DFT results

- Rh (space group No. 225), cleavage along a (111) plane doped with Re at Rh sites, Re areal density 4.0 nm⁻², i.e. 1 per 4 in-plane primitive cells, uncharged cell, interlayer spacing 2.19 Å at the cut: RPBE on rescaled r²SCAN geometries (remark: not checked against measurements; may be of another magnetic state) change in the rigid work of separation per Re atom (from the pure crystal's) 0.73 eV, peak traction (in rigid separation, estimated at r2SCAN's peak opening) 32.9 GPa, relative change in the peak traction (from the pure crystal's, estimated at r2SCAN's peak opening) 10.2 %